Simulation summary

Crystal & System & Theory & Remark & Result \\
\hline
H2S adsorbed on bare tetragonal W2N(001), of the β-Mo2N type & coverage 0.68 per nm², intact & r²SCAN+rVV10 & the clean slab may have lower forms; the surface is metastable, as it has a lower form; at best metastable, as a reacted form is lower in r2SCAN+rVV10; a bond of the surface opens & shortest bond from adsorbate S to surface W 2.53 Å; min. d(H···N), H-bond with the adsorbed molecule's S-H as the donor 2.17 Å; largest Δr(S–H) upon adsorption 0.026 Å \\
MeSH adsorbed on W(110), with half a layer of O in threefold hollows (2×1) & molecular adsorbate, areal density 0.88 nm⁻² & vdW-DF2 & at best metastable, as a reacted form is lower in r2SCAN+rVV10 & shortest bond from adsorbate S to surface W 2.75 Å \\